We ran DFT-HSE06 on Y2Ir6B in Fm-3m and found that its computed bandgap is 0.00 eV.
We ran DFT-PBEsol on CuSnSb2 in I-42d, no. 122 and found that its computed bandgap is 0.00 eV.
When the (110) face of CoPdZn2 in P4/mmm, no. 123 (8.2 Å slab) is calculated with DFT-r2SCAN, the computed bandgap is 0.00 eV.
We ran HISS+SOC on LaIrNi2 in R3m, no. 160 and found that its computed bandgap is 0.00 eV.
We ran HISS on the (11-20) face of GaAl2N2P in P3m1, no. 156 (10.0 Å slab) and found that its computed bandgap is 1.57 eV.
We ran DFT-HSE06 on Rb2AuCl in R-3m, no. 166 and found that its computed bandgap is 3.14 eV.
When a free-standing 2D crystal of Ta2BSe2 in R-3m, no. 166 (3-layer slab) is calculated with DFT (LDA), the computed bandgap is 0.00 eV.
We ran DFT-HSE06 on the (100) face of CaFeNiSi2 in I-4m2, no. 119 (9.7 Å slab) and found that its computed bandgap is 0.00 eV.
When Ge4Bi3SbS4Te6 in Cm, no. 8 is calculated with DFT-HSE06, the computed bandgap is 0.78 eV.
We ran DFT-r2SCAN on the (001) face of AuIn3 in Pmmn, no. 59 (18.1 Å slab) and found that its computed bandgap is 0.00 eV.
We ran DFT-HSE06 on a free-standing 2D crystal of BiSbSeTe2 in R3m, no. 160 (2-layer slab) and found that its computed bandgap is 1.00 eV.
When a thin (001)-oriented layer of CsF2 (approx. thickness 11 Å, Cl instead of the outermost F) is calculated with v2-sregTM, the computed bandgap is 0.00 eV.
When the (001) face of HfSn2SiO8 in Immm, no. 71 (10.0 Å slab) is calculated with DFT-PBEsol, the computed bandgap is 1.35 eV.
We ran DFT-HSE06 on the (100) face of HfGeS in P4/nmm, no. 129 (7.2 Å slab) (remark: doubtful) and found that its computed bandgap is 0.55 eV.
When MoPd2Ge3 in Pmc21, no. 26 is calculated with HSE12s, the computed bandgap is 0.00 eV.
When the (110) face of Rh8Al in I4/mmm, no. 139 (11.3 Å slab) is calculated with DFT-HSE06, the computed bandgap is 0.00 eV.